Computed values

According to DFT (PBEsol), a substitutional P impurity at the O site (PO) in cubic Ag2O (Pn-3m) (sublattice concentration 1/8) has an a of 4.772 Å, an average distance from the dopant site to its 4 nearest neighbors of 2.270 Å and a ΔV/V (per-atom volumes) of 4.393 %. According to MACE-MPA-0 (machine-learned potential), AgAu3(010) (C2/m) (film 5.7 angstroms in thickness) has a specific surface energy of 0.84 J/m2. At the DFT (PBEsol) level, a substitutional Ge impurity at the B site (GeB) (site 3 of 3) in Al2B3P5 (Cm) (sublattice concentration 1/9) shows a theoretical widest band gap in the vicinity of the Fermi level of 0.511 eV and a theoretical HOMO-LUMO energy gap ΔEHL of 0.000 eV. At the r2SCAN meta-GGA level, Ge substituting for Al (next to 2 Ag, 6 Al and 4 Cu) in AgCuAl2 (P2/m) (under +2.4% of biaxial strain in the (001) plane (on the ordered crystal's own axes), 12.5% Ge) shows a DOS within ~0.4 eV of EF of 0.320 states/eV per atom. At the PET-OMat-S (machine-learned potential) level, Sn2GeSi (P3m1) shows an enthalpy of formation of 0.13 eV atom⁻¹. At the DFT (PBE) level, HgPt2Fe(110) (P4/mmm) (film 8.1 angstroms in thickness) shows a magnetic moment per atom of 0.93 Bohr magnetons per atom. At the DFT (PBEsol) level, Ga on a lattice site (GaSi) in hexagonal diamond Si (P6_3/mmc) (with 2.78% gallium) (remark: doubtful) shows an average distance from the dopant site to its 4 nearest neighbors of 2.398 Å. According to DFT (PBE), CoIrSi4(11-20) (R-3m) (film 3.9 angstroms in thickness) has a mean nearest-neighbour distance of 2.293 Å, a film thickness measured between the outermost atomic centers of 2.064 Å and a shortest nearest-neighbor distance of 2.239 Å. According to PBE+D3(BJ), a (100) slab of CsCNS (≈8-Å-thick layer) has an electron affinity (EA) of 1.36 eV. According to r2SCAN meta-GGA, the (100) surface of LaBC (I4mm) (6.0 Å film) has a DOS within ~0.2 eV of EF of 0.336 states/eV per atom. At the DFT-LDA level, alpha-Ti2O3(0001) (film 7.0 angstroms in thickness) shows a DOS within ~0.2 eV of EF of 1.237 states/eV per atom. According to AM05, a substitutional Ga impurity at the Zn site (GaZn) in Al4ZnPd (I222) (-1.2% (100) epitaxial strain, dopant fraction 1/4) (remark: doubtful: it includes the strain energy of another functional's geometry) has a ΔE_sub of 0.08 eV. According to DFT (PBE), Pt substituting for Cu in RuCuAl4 (P4/mmm) (12.5% Pt) has a DOS within ~0.4 eV of EF of 0.369 states/eV per atom. According to DFT (PBEsol), SnCdNa2Se4 (C2/m) has a lowest optical-branch frequency at the BZ center (negative for an imaginary mode) of 60.66 cm-1. At the DFT (PBEsol) level, the (110) surface of CaCl2 (Fm-3m) (9.4 Å film) shows an ionization potential of 6.31 eV. According to DFT-LDA, the (100) surface of TiBrCl (P4/nmm) (4.6 Å film) has a specific surface energy of 0.37 J/m2.